Computed values

InGa5P2As4 [P3m1], Ge substituting for Ga (site 5 of 5), 1 in 15
functional: DFT (PBEsol)
substitution energy: 1.20 eV

In2AlN3 [P3m1], mercury at the aluminum position, substituted fraction x = 1/4
functional: DFT (PBEsol)
substitution energy: 5.32 eV